Calculated properties

According to RPBE-D3//r2SCAN+rVV10, hexafluoroacetylacetone (enol) adsorbed on α-cristobalite SiO2(101) with 4.9 F per nm² (undissociated, 0.61 molecules/nm²) (remark: not checked against measurements) has an adsorption energy (negative if bound) of -0.38 eV.

At the harmonic transition-state theory on RPBE//rev-vdW-DF2 level, the reaction Co(Me-amd)2* → Co(CH3NC(CH2)NCH3)(Me-amd)* + H* on Si-terminated CoSi2(111) precovered with 2.7 N(CH3)2 per nm² (1.49 nm² cell, Me-amd: N,N'-dimethylacetamidinate) (remark: may be too fast, as any rise to the separated fragments isn't counted) shows a log10(sr) at 300 °C, with sr the reactive sticking coefficient without blocking by the layer of -25.8.

At the r2SCAN ΔSCF on HSE06 geometries level, a Zr atom (bonded to 5 O at 1.93 to 2.17 Å; 2.0 Å from the defect's centre; 1.4 Å into the amorphous ZrO2 from the interface) at an O vacancy (charge +2; 0.3 Å into the amorphous ZrO2 from the interface) in a stack of amorphous ZrO₂/amorphous SiO₂ heterostructure (remark: atoms' shifts narrowly missed their lab check; one small model of the interface; includes a wider rearrangement of the stack; atoms move off their sites) shows a change in the same atom's Zr 3d binding energy on introducing the defect of 0.97 eV.

At the r2SCAN ΔSCF on r2SCAN+rVV10 geometries level, a C atom (in C10H10Hf; bonded to H, 2 C and Hf, and to W of the surface) of reacted HfCp2Me2 (split into C10H10Hf (on W) and 2 × CH3 (on W)) on bare (110)-oriented tungsten surface (surface coverage 0.88 nm⁻²) (remark: not checked against measurements; other products may be lower) shows a core-level C 1s binding-energy shift (relative to C bonded to H, 2 C and Hf in gaseous HfCp2Me2, after adding the adsorbate-free surface's work function) of -0.56 eV.

According to DD-RSH-CAM, Br at the O position (Br_O) in cubic scandium oxide (Ia3̄, No. 206) has a nearest-neighbour Br–O distance, charge state +5 of 1.70 Å, a Br displacement from the ideal lattice site, charge state +5 of 1.86 Å, a nearest-neighbour Br–O distance, charge state +4 of 1.76 Å, a Br displacement from the ideal lattice site, charge state +4 of 1.73 Å, a nearest-neighbour Br–O distance, charge state +2 of 2.31 Å and a Br displacement from the ideal lattice site, charge state +2 of 0.58 Å.

At the r2SCAN+rVV10//rev-vdW-DF2 level, the reaction NiCp(NO)* → Ni(Cp)* + NO* on Ni-terminated δ-Ni2Si(100) (axes b < a < c) precovered with 22.9 Ni per nm² (lateral cell area: 1.05 nm²) (remark: the same calculation in rev-vdW-DF2 missed its lab check on clean surfaces' barriers; may include the slab's own magnetism; the barrier may be too high, as the path starts above the reactants' lowest state; the program warned about an electronic state; only an estimate, as no saddle converged) shows an intrinsic activation energy of the surface step, from the adsorbed reactant of 0.64 eV.

At the r2SCAN+rVV10//rev-vdW-DF2 level, the reaction cyclo[C(CH3)(NCH3)N(CH3)SiH2]* → SiH2C(CH3)(NCH3)2* on Ni/Si-terminated NiSi(010) (axes b < a < c) (remark: not checked against measurements; a bond is so stretched that an adsorbate may be little more than its pieces) shows a ΔEr (each adsorbed species calculated separately) of -0.83 eV.

According to hybrid DFT (HSE06), Au at the In position (Au_In) in bixbyite indium oxide (Ia3̄, No. 206) (charge +1, spin 1/2, on the In site with 6 O at a mean 2.18 Å, about Ci symmetry, nucleus: In with 6 O at 2.12 to 2.27 Å, 3.35 Å from the atom with the most spin, mean of 2 alike) (remark: this charge is never the stable one; the isotropic part lacks core polarization) has an isotropic hyperfine coupling constant a_iso for ¹¹⁵In of -10.7 MHz and an axial component of the ¹¹⁵In hyperfine tensor, (A∥ − a_iso)/2 of 0.10 MHz.

According to ωB97M-V/SMD//B3LYP-D4 with no outer waters, [Sc(NO₃)(OH)(H₂O)₄]+ (solvent: water) (distorted pentagonal bipyramidal, singlet, ligand bound by 2 O; ligand, in any protonation state: nitrate) has an IAO partial charge of Sc of 1.40 e, an IAO charge on the NO₃ ligand of -0.65 e, an average intrinsic atomic orbital (IAO) charge per coordinated water molecule of 0.18 e, an IAO charge on the hydroxide ligand of -0.47 e and an IAO partial charge of the most positively charged hydrogen atom of 0.441 e.

At the TASK on r2SCAN geometries level, diamond (Fd-3m) with 0.781% of the C atoms replaced by B (1.4×10²¹ cm⁻³) (neutral dopants on a regular lattice, r2SCAN cell of the dopant-free crystal, SOC off) (remark: not checked against measurements) shows a number of free holes per dopant atom of 1.

At the r2SCAN molecular dynamics level, the recoil ejection of CuCl from the surface of Cu(100), with half a layer of Cl in fourfold hollows (c(2×2)) (CuCl incl. shared ligands, outward surface-normal kick, 8 Cu-Cu, 1 Cu-Cl, 3 Cl-Cu surface bonds, Cu 1.66 Å below the top atom, 1.01 nm² cell, 0 K) (remark: this method missed its lab check on differences between elements' cohesive energies; it probably has to squeeze past another atom; the threshold for a recoil of one of its atoms alone could be quite different) shows a minimum recoil energy for ejection of 6.06 eV and a recoil-threshold to frozen-atom-removal energy ratio of 1.33.

According to DFT (r2SCAN), an O atom (bonded to 1 Ga and 2 Zn; 4.00 Å from the defect) at interstitial H (charge -1; as H on metal; nearest metals Zn at 1.6 Å, Zn at 1.7 Å, Zn at 2.0 Å, Zn at 2.7 Å and Zn at 3.4 Å) in amorphous Ga-Zn oxide (Ga:Zn = 1:2) (remark: such values missed their lab check; a learned potential made the glass; usually not the lowest form at this charge) has a ¹⁷O QCC (C_Q) of 4.51 MHz and an EFG asymmetry parameter η of 0.77.

According to DFT (r2SCAN), an O atom (neighbours Ga at 1.85 Å (which has 4 O), Zn at 2.10 Å (4 O), Zn at 2.11 Å (4 O), In at 2.48 Å (6 O); 1.64 Å from the defect) at an O vacancy (charge +2; the missing O was bonded to 1 In, 1 Ga and 2 Zn; nearest metals Zn at 1.9 Å, Zn at 2.2 Å, Ga at 2.4 Å, In at 2.6 Å and Zn at 3.1 Å) in amorphous oxide with a metal composition of In:Ga:Zn = 5:1:6 (remark: not checked against measurements; a learned potential made the glass; without the cell's charged background, about 0.2 eV higher per unit of positive charge; with the core hole its sign may differ) has a ΔEB(O 1s, initial state) with respect to the pristine-film O average of 0.65 eV and an initial-state oxygen 1s core-electron binding energy minus that of the same atom without the defect of 0.35 eV.

At the DFT (r2SCAN) level, a Ga atom (with a share of the trapped electrons; neighbours O at 1.87, 1.94 and 1.95 Å; nearest metal Ga at 2.46 Å; 1.35 Å from the defect) at an O vacancy (charge 0; the missing O was bonded to 3 Ga; nearest metals Ga at 1.4 Å, Ga at 1.7 Å, Ga at 2.0 Å, Ga at 3.3 Å and Ga at 3.7 Å) in amorphous In-Ga-Zn oxide (In:Ga:Zn = 1:4:1) (remark: a learned potential made the glass; includes a lasting rearrangement of the glass) shows a defect-induced increase in the s-electron population of the atom's sphere of 0.07.

According to DFT (r2SCAN), Y diffusion via vacancies in molybdenum monocarbide (MoC) (P6̄m2, No. 187) (substitutional on the Mo site, paired with a Mo vacancy, chemical potentials limited by the elemental phases or spontaneous vacancy formation, competing compounds neglected) (remark: this method missed its lab check; diffusion in real samples may be far faster) has an activation energy of diffusion with equilibrium vacancies, Mo-rich of 8.20 eV and an activation energy of diffusion with equilibrium vacancies, C-rich of 7.77 eV.

According to r2SCAN molecular dynamics, one impact of a neutral 50 eV Ar atom on isolated h-BN monolayer (incident at 75° from the normal, on a line that passes 1.75 Å from N at the top and 1.78 Å from B at the top, slab at 0 K, depths below the host's highest atom, negative above it) (remark: one trajectory, not a mean) has a distance from the projectile to the nearest atom at 108.9 fs of 3.70 Å.

At the PBEsol on r2SCAN+rVV10 geometries level, a shorted capacitor of polar (Pca21) Hf0.5Zr0.5O2 (001) between Mo(110) electrodes (8 cation planes thick, ordered alloy, bcc Mo strained to fit the film, abrupt single-domain model, polarization counted from cubic fluorite, polarized from bottom to top, with one added H atom between cation planes 3 and 4 from the bottom, one per 79 Å², neutral cell) (remark: not checked against measurements) shows a raw formation energy of an added H atom with respect to H₂ at 0 K of 1.02 eV.

At the PBEsol on HSE06 geometries level, Cr at the Si position (Cr_Si) in zinc-blende SiGe (an ordered alloy, charge 0, spin 1, about Td symmetry, nucleus: Si with 4 Ge at 2.40 Å, 6.79 Å from the atom with the most spin, mean of 12 alike) (remark: may be spin-contaminated) shows a net spin within the atom's Voronoi cell of 0.000 electrons.

According to rev-vdW-DF2, Zr(CH3O)(MeCp)(CH3) adsorbed on Si-terminated ZrSi2(021) (axes c < a < b) has a shortest Zr–Si bond length between adsorbate and surface of 2.73 Å, a minimum Zr-Zr bond length between adsorbate and surface of 3.36 Å, a shortest C–Zr bond length between adsorbate and surface of 2.64 Å, a shortest H–Zr bond length between adsorbate and surface of 2.23 Å, a shortest O–Zr bond length between adsorbate and surface of 2.22 Å and a longest Zr–C bond in the adsorbed species of 2.57 Å.

At the r2SCAN on HSE06 geometries level, the Zr–N complex (Zr_La–N_O) in hexagonal lanthanum oxide (P3̄m1, No. 164) (charge +1, spin 1/2, on the O site with 6 La at a mean 2.73 Å, about C1 symmetry, nucleus: La with 6 O at 2.36 to 2.81 Å and 1 N at 2.64 Å, 2.64 Å from the atom with the most spin) (remark: this charge is never the stable one; the isotropic part lacks core polarization) shows an isotropic part of the ¹³⁹La hyperfine tensor of 158 MHz and an anisotropic ¹³⁹La hyperfine coupling constant b (A∥ = a + 2b) of 42.8 MHz.

According to r2SCAN+rVV10, a shorted capacitor of wurtzite Al0.67Sc0.33N (0001) on Mo(110) and under Ru(0001) (8 cation planes thick, ordered alloy with zigzag chains of the rarer cation, bcc Mo and hcp Ru strained to fit the film, abrupt single-domain model, polarized toward the top interface, at the interface that the polarization points away from) (remark: not checked against measurements) has a d(outermost film cations–first electrode plane) of 2.55 Å, a buckling of the interfacial electrode plane of 0.29 Å, a Bader charge per unit area of the electrode half nearer the interface of 3.36 e/nm², a mean Bader charge q_Bader of the film's outermost N of -2.01 e and a greatest out-of-plane protrusion of the film's N atoms past its interfacial cation layer of 0.86 Å.

At the HSE06-D3(BJ)//r2SCAN+rVV10 with a CCSD(T) cluster correction level, the reaction SiH3(g) + H* → SiH4(g) (abstraction by a radical) at a surface C atom on H-covered diamond(111) (0.88 nm² cell) (remark: r2SCAN+rVV10 missed its lab check on barriers) shows an Ea (relative to the adsorbed state) of 0.79 eV, a TS energy vs. separated reactants of 0.59 eV, an energy barrier of the reverse surface reaction, from adsorbed products of 0.25 eV and an energetic span δE, max(Ej − Ei) with state j after state i, desorption included of 0.79 eV.

According to ωB97M-V/SMD//B3LYP-D4, the second transition state in the aqueous cleavage of the Si-O bond of Si(CH3)(OH)2-OSi(OH)3 (a cluster model of a low-k organosilicate) by HO2⁻ (keeping its O-O bond) (3 further explicit waters, etchant at 1 mol/L, associative path; at this point: Si-O breaks and H transfer) has a WBI of the Si–O bond to the leaving group of 0.21, a q_IAO(central Si) of 1.78 e and an IAO-derived partial atomic charge on the O being displaced of -1.05 e.

According to HSE06 on r2SCAN geometries, an O atom (bonded to 4 Ga; 3.96 Å from the defect) at interstitial H (charge +1; as a hydroxyl; nearest metals Ga at 2.3 Å, Ga at 2.5 Å, Ga at 2.6 Å, Ga at 2.7 Å and Ga at 2.9 Å) in In-Ga-O in the amorphous phase (In:Ga at. ratio 1:5) (remark: such values missed their lab check; a learned potential made the glass) has a ¹⁷O QCC (C_Q) of -2.43 MHz.